SrPb2Te2Se [Immm] by RS-DDH => calculated band gap 1.50 eV
intermetallic LaCuPb [P6_3mc], (10-10) biaxial strain, ε_∥ = +1.5%, ε_⊥ = 0 by r²SCAN+SOC => calculated band gap 0.00 eV
AcFeO6Cl [P312] by rSCAN => calculated band gap 0.00 eV
KRuS3 (potassium ruthenium sulfide) [R-3m] by WC => calculated band gap 0.00 eV